Simulation summary

When the carbon-oxygen complex with each atom occupying its own nickel vacancy in an off-centre position in NiSi (nickel monosilicide) (Pnma) (MnP-type, 96 sites, relaxed pair distance 2.78 Å, unrelaxed site spacing 2.65 Å, sharing no host nearest neighbours, C neighbours 4 Si + 1 Ni, O neighbours 3 Si) is calculated with DFT-r2SCAN, the shortest oxygen-silicon distance is 1.78 Å and the offset Δr(O) from the lattice site is 1.16 Å.